DFT results

With ωB97M-V//ωB97X-D3(BJ), we obtain for the electron-attachment-induced fragmentation of vapor-phase WOS into WS⁻ and neutral O (remark: not checked against measurements; a ground state's spin is unsure; spin-contaminated) a minimum energy thermochemically required for the reaction at 0 K of 5.24 eV.
Calculations on the band of the N-H stretch of hydrogen-bonded NH bonded to two Si (the lower in wavenumber of 2 such; one mode per cell) at the reacting site after the step N-H* + SiH2I2 → N-SiH2I* + HI on β-Si₃N₄(0001) surface terminated with 6.0 NH₂ and 6.0 NH per nm² (A_cell = 1.5 nm²) with PBEsol (remark: such values missed their lab check in r2SCAN+rVV10; the product may have lower forms) yield a harm. freq. of 2975 1/cm.
Calculations on a surface Ni atom (bonded to 4 Si, and to Br of the adsorbate; 0.2 Å above the adsorbate-free surface's top heavy atom) beside intact adsorbed SiBr4 on clean NiSi(010) slab (Miller indices referred to the Pnma cell with b shortest) (areal coverage of 0.89 per square nanometer) with RPBE ΔSCF on r2SCAN+rVV10 geometries (remark: its lab check passed, but had no case like this; the thin slab distorts; the surface is metastable, as it has a lower form; at best metastable, as a reacted form is lower) yield a XPS chemical shift of Ni 2p3/2 from the substrate component of -0.81 eV.
Calculations on interstitial H (charge 0; with a neutral H atom or a hole on O) in amorphous indium-zinc oxide (1:2 In:Zn) with r²SCAN (remark: not checked against measurements; a learned potential made the glass; such forms are almost never the stable ones; some sites aren't minima in HSE06; most sites ionize in HSE06) yield a σ of the entire EPR pattern (In, Ga and H hfs), avg. of 12 sites of 17.9 mT, a SD of the complete ESR hyperfine pattern from In, Ga and H (minimum of 12 sites) of 10.3 mT, a square root of the second central moment of the full In, Ga and H EPR hyperfine pattern, maximum over 12 sites of 26.1 mT and a site-to-site variability (1σ) of the overall EPR envelope width, taken as a standard deviation, from In, Ga and H hyperfine structure (12 sites) of 5.2 mT.
With DD-RSH-CAM, we obtain for In on Zr's site in HfZrO4 (space group Cmmm) a nearest-neighbor In-O distance (charge state +1) of 2.03 angstrom, an In displacement from the ideal lattice site, charge state +1 of 0.32 angstrom, a nearest-neighbor In-O distance (charge state 0) of 2.11 angstrom, an In displacement from the ideal lattice site, charge state 0 of 0.12 angstrom, a nearest-neighbor In-O distance (charge state -1) of 2.15 angstrom and an In displacement from the ideal lattice site, charge state -1 of 0.00 angstrom.
With r2SCAN+rVV10, we obtain for one Nb atom on a perfect, vacancy-free 1T-ZrS₂ ML sheet (freestanding) (remark: not checked against measurements) a permeation barrier across the sheet, referenced to the landing site of 2.61 eV.
With r²SCAN, we obtain for C_Si in tetragonal Mo₅Si₃ (pentamolybdenum trisilicide) (space group I4/mcm) (Wyckoff position 8h, occupied by Si) (remark: not checked against measurements) an E_f − E_f,min for C sites, Mo-rich limit bounded by zero native defect formation energy of 0.00 eV, an E_f − E_f,min for C sites, Si-rich limit bounded by zero native defect formation energy of 0.92 eV and a formation energy above that of the most favorable C site, for chemical potentials at the middle of their allowed range of 0.03 eV.
With r²SCAN, we obtain for an extra Cu atom in borophosphosilicate glass with three B and two P to 14 Si (charge 0, mean over cells) (remark: the glass is a bond-switching model) a Bader charge of Cu at the migration saddle point of 0.36 e, a net spin moment at the migration saddle point of 1 μ_B, a nearest-neighbor distance of Cu at the transition state of migration of 2.26 angstrom and a glass strain energy at the top of the migration barrier of 0.45 eV.
With r2SCAN-D4//ωB97X-D3(BJ), we obtain for the gas-phase ion-pair formation e⁻ + InMe3(OMe2) → InMe2(OMe2)⁺ + CH3⁻ + e⁻ (remark: not checked against measurements) a minimum energy thermochemically required for the reaction at 0 K of 7.76 eV.
With PBEsol, we obtain for wurtzite GaN doped with 41.7% La on the cation sites (fully relaxed, single Ga₂₈La₂₀N₄₈ SQS, single domain) (remark: the same calculation in r2SCAN+rVV10 missed its lab check) a d33,f of a substrate-clamped film along the c axis of 8.07 pm/V.
With r²SCAN, we obtain for Br on C's site in C (space group Fd-3m) a nearest-neighbor Br-C distance (charge state 0) of 1.84 angstrom, a Br displacement from the ideal lattice site, charge state 0 of 0.29 angstrom, a nearest-neighbor Br-C distance (charge state -1) of 1.82 angstrom and a Br displacement from the ideal lattice site, charge state -1 of 0.32 angstrom.
With LDA, we obtain for wurtzite AlN with Er on 50% of the cation sites (stress-free, one quasi-random Al24Er24N48 cell) (remark: the same calculation in r2SCAN+rVV10 missed its lab check) a kt² of 26.2 %.
Calculations on a tetragonal P4mm PbTiO₃(001) ferroelectric capacitor with Pt(001) electrodes under short-circuit boundary conditions (TiO₂-terminated film of 17 cation planes under -2% biaxial strain, fcc Pt electrodes coherently strained to the film, sharp interfaces, monodomain) with RPBE on r2SCAN+rVV10 geometries (remark: the same calculation in HSE06 missed its lab check) yield an EC − EF at the interface that the polarisation points away from of 1.04 eV, an electron SBH at the interface on the head side of the polarization vector of 1.26 eV, a hole barrier height for polarization directed away from the interface of 0.80 eV and a hole barrier height for polarization directed toward the interface of 0.58 eV.
With r2SCAN+rVV10, we obtain for the reaction Si3H8(g) → SiH(SiH3)2* + H* (dissociative adsorption; SiH(SiH3)2 goes to the Ge atom and H to the Si atom) at neighbouring atoms of two dimers in one row (bare Si and bare Ge) on bare Si(001)-2×1 surface (lateral cell area of 2.36 nm²) (remark: this method missed its lab check on barriers; a state with two lone dangling bonds may have a lower, spin-polarized form) an Ea from the adsorbed state of 0.48 eV, an energy of the transition state above the separated reactants of -0.28 eV, an Ea,rev of 1.87 eV and a ΔE‡_overall, largest rise from any state to a subsequent one of 0.48 eV.
With r2SCAN on r2SCAN+rVV10 geometries, we obtain for one Ar atom in TiO₂ glass (deepest energy well in a single cell, centered 2.3 Å from the closest atom of the undisturbed matrix, with a closest contact of 2.58 Å between Ar and O) (remark: not checked against measurements; a learned potential made the glass) a solution energy (relative to the free gas, negative if bound) of 1.52 eV.
Calculations on an isolated system of one neutral selenium atom and one neutral rhodium atom (lowest-energy state found, μ > 0 for Rh(δ+) polarity) with scalar-relativistic r2SCAN yield a μ at 1.3 Å separation of 0.09 D, a μ at 1.4 Å separation of 0.48 D, a μ at 1.5 Å separation of 0.31 D, a μ at 1.6 Å separation of 0.58 D, a μ at 1.8 Å separation of 1.72 D and a μ at 2 Å separation of 2.37 D.